We ran r²SCAN+rVV10 on the reaction MoCl5 → MoCl4* + Cl* at a full inhibitor layer of (dimethylamino)trimethylsilane (bound by SiMe3(NMe2) + F* → C2H6N* + SiC3H9F; 2.5 per nm²) on a-HfO2 with 6.7 F/nm² (1.19 nm² cell) (remark: not checked against measurements; one patch of a glass that a learned potential made; the slab has a lower form) and found that its apparent activation energy relative to the separated reactants is -0.21 eV, its activation barrier relative to the adsorbed state is 0.74 eV and its ΔE‡ shift of the TS level by the inhibitor (inhibited − uninhibited, best site on each) is 1.50 eV.
We ran optB88-vdW//r²SCAN+rVV10 on the reaction Hf(NMe2)4 → Hf(NMe2)3* + NMe2* (Hf(NMe2)4 = tetrakis(dimethylamido)hafnium) at a full inhibitor layer of 1-hexene (bound by BuCHCH2 → C6H11* + ½ H2; 4.4 per nm²), less one molecule per cell, on bare Ru(0001) surface (1.57 nm² cell) (remark: not checked against measurements; a structure isn't fully relaxed; from a constrained structure, not a true saddle; the inhibitors move aside, over an unknown barrier) and found that its apparent activation energy relative to the separated reactants is 1.60 eV, its activation barrier relative to the adsorbed state is 2.96 eV and its ΔE‡ shift of the TS level by the inhibitor (inhibited − uninhibited, best site on each) is 4.16 eV.
When the reaction N-H* + MoF6 → N-MoF5* + HF on NH-functionalized TiN(111) with all sites of the next N plane taken by NH (0.93 nm² cell) is calculated with rev-vdW-DF2//r²SCAN+rVV10 (remark: r2SCAN+rVV10 missed its lab check on barriers), the apparent activation energy relative to the separated reactants is 0.12 eV.
We ran rev-vdW-DF2//r²SCAN+rVV10 on the reaction Co(CO)3(NO) → Co(CO)2(NO)* + CO at a full inhibitor layer of (dimethylamino)trimethylsilane (bound by SiMe3(NMe2) + H* → SiC3H9* + C2H7N; 2.8 per nm²), less one molecule per cell, on amorphous SiO2 surface with an OH density of 4.1 nm⁻² (1.45 nm² cell) (remark: not checked against measurements; from a constrained structure, not a true saddle; one patch of a glass that a learned potential made; the slab has a lower form) and found that its apparent activation energy relative to the separated reactants is 1.11 eV, its activation barrier relative to the adsorbed state is 1.56 eV and its ΔE‡ shift of the TS level by the inhibitor (inhibited − uninhibited, best site on each) is 0.19 eV.
We ran rev-vdW-DF2//r²SCAN+rVV10 on the reaction [C4H11O3Si]H* + HfCp(NMe2)3 → [C4H11O3Si]Hf(C5H5)(NMe2)2* + HNMe2 (HfCp(NMe2)3 = (cyclopentadienyl)tris(dimethylamido)hafnium) at a full inhibitor layer of butyltrihydroxysilane (bound by Si(nBu)(OH)3 → SiC4H11O3* + ½ H2; 5.4 per nm²) on bare W(110) surface (1.48 nm² cell) (remark: not checked against measurements; from a constrained structure, not a true saddle) and found that its apparent activation energy relative to the separated reactants is 5.03 eV and its activation barrier relative to the adsorbed state is 5.51 eV.
We ran rev-vdW-DF2//r²SCAN+rVV10 on the reaction [C6H6N]* + TiI4 → I* + [C6H6N]TiI3 at a full inhibitor layer of aniline (bound by aniline → C6H6N* + ½ H2; 5.4 per nm²), less one molecule per cell, on bare Cu(111) (1.48 nm² cell) (remark: not checked against measurements; a lower path may exist; from a constrained structure, not a true saddle) and found that its apparent activation energy relative to the separated reactants is 2.12 eV and its activation barrier relative to the adsorbed state is 2.56 eV.